According to r2SCAN+rVV10, the ligand transfer F* + SOCl2 → Cl* + SOFCl, which hands Cl to a top Zn atom (originally bonded to 5 F) on ZnF2 (110) surface (1.65 nm² cell) has a Cl-Zn separation at the saddle point (bond formed in the reaction) of 2.25 Å, a S-F separation at the saddle point (bond formed in the reaction) of 2.02 Å, a S-Cl separation at the saddle point (bond broken in the reaction) of 2.72 Å and a lower bound on the imaginary frequency of the transition state of 65 1/cm.